Computed values

## Mn2CoZnC (space group P4/mmm)
DFT-PBEsol results
elastic constant C13: 105.0 GPa
elastic constant C33: 442.7 GPa
elastic constant C44: 84.41 GPa
largest single-site spin moment (m_max): 2.180 Bohr magnetons
magnetocrystalline anisotropy energy (MAE, easy axis positive): 0.313 meV per atom
MCA energy density (+ easy axis, − easy plane): 4.685 MJ/m³

## FePt5 (space group #123)
DFT-r2SCAN results
elastic constant C13: 201.2 GPa
elastic constant C33: 336.3 GPa
elastic constant C44: 78.99 GPa
largest single-site spin moment (m_max): 3.317 Bohr magnetons
Poisson's ratio from the Hill-averaged bulk and shear moduli: 0.365
polycrystalline longitudinal elastic wave velocity vl: 4.257 km s⁻¹

## AgTlSiSe4 (space group #82)
DFT-PBEsol results
elastic constant C13: 24.53 GPa
elastic constant C33: 43.92 GPa
elastic constant C44: 20.94 GPa
Poisson's ratio from the Hill-averaged bulk and shear moduli: 0.277
polycrystalline longitudinal elastic wave velocity vl: 3.030 km s⁻¹
shear sound speed (polycrystalline): 1.683 km s⁻¹

## L10 VIr (space group #123)
GAM results
elastic constant C13: 195.1 GPa
elastic constant C33: 388.1 GPa
elastic constant C44: 193.5 GPa
Poisson's ratio from the Hill-averaged bulk and shear moduli: 0.267
polycrystalline longitudinal elastic wave velocity vl: 5.531 km s⁻¹
shear sound speed (polycrystalline): 3.119 km s⁻¹

## ZrCd2Sb (space group #119)
DFT-PBEsol results
elastic constant C13: 59.37 GPa
elastic constant C33: 154.6 GPa
elastic constant C44: 40.94 GPa
Poisson's ratio from the Hill-averaged bulk and shear moduli: 0.296
polycrystalline longitudinal elastic wave velocity vl: 4.179 km s⁻¹
shear sound speed (polycrystalline): 2.248 km s⁻¹

## Gd2Li2In (space group P4/mbm)
DFT-r2SCAN results
elastic constant C13: 29.07 GPa
elastic constant C33: 56.55 GPa
elastic constant C44: 28.43 GPa
largest single-site spin moment (m_max): 7.587 Bohr magnetons
Poisson's ratio from the Hill-averaged bulk and shear moduli: 0.355

## Pd2AuAl (space group P4/mmm)
AM05 results
elastic constant C13: 155.4 GPa
elastic constant C33: 195.1 GPa
elastic constant C44: 85.44 GPa
Poisson's ratio from the Hill-averaged bulk and shear moduli: 0.361
polycrystalline longitudinal elastic wave velocity vl: 4.417 km s⁻¹
shear sound speed (polycrystalline): 2.062 km s⁻¹

## calcium metaborate (space group #87)
DFT-PBEsol results
elastic constant C13: -15.64 GPa
elastic constant C33: 388.9 GPa
elastic constant C44: 22.51 GPa
Poisson's ratio from the Hill-averaged bulk and shear moduli: 0.213
polycrystalline longitudinal elastic wave velocity vl: 6.559 km s⁻¹
shear sound speed (polycrystalline): 3.962 km s⁻¹

## Co3Sn4 (space group #166), with the lattice vectors of Rh3Sn4
DFT-PBEsol results
elastic constant C13: 57.11 GPa
elastic constant C33: 81.86 GPa
elastic constant C44: 29.66 GPa
largest single-site spin moment (m_max): 0.951 Bohr magnetons
Poisson's ratio from the Hill-averaged bulk and shear moduli: 0.366
polycrystalline longitudinal elastic wave velocity vl: 3.330 km s⁻¹

## WRh2Al (space group #123)
DFT (LDA) results
elastic constant C13: 201.6 GPa
elastic constant C33: 397.1 GPa
elastic constant C44: 184.1 GPa
Poisson's ratio from the Hill-averaged bulk and shear moduli: 0.266
polycrystalline longitudinal elastic wave velocity vl: 6.141 km s⁻¹
shear sound speed (polycrystalline): 3.467 km s⁻¹

## MnFe4Al3 (space group #123)
DFT (LDA) results
remark: doubtful
elastic constant C13: 162.7 GPa
elastic constant C33: 337.2 GPa
elastic constant C44: 168.9 GPa
largest single-site spin moment (m_max): 1.466 Bohr magnetons
magnetocrystalline anisotropy energy (MAE, easy axis positive): 0.026 meV per atom
MCA energy density (+ easy axis, − easy plane): 0.386 MJ/m³

## Pd2CuGa (space group #123)
DFT-HSE06 results
elastic constant C13: 138.7 GPa
elastic constant C33: 192.6 GPa
elastic constant C44: 81.41 GPa
Poisson's ratio from the Hill-averaged bulk and shear moduli: 0.333
polycrystalline longitudinal elastic wave velocity vl: 4.797 km s⁻¹
shear sound speed (polycrystalline): 2.402 km s⁻¹